Simulation summary

Formula, Symmetry, Functional, Remark, Energy of mixing from Ga3AlO6 and Sc3AlO6 in the R3 structure [meV/atom]
rhombohedral scandium gallium aluminum oxide ScGa2AlO6, R3, DFT-PBE, doubtful: it includes the strain energy of another functional's geometry, 9.924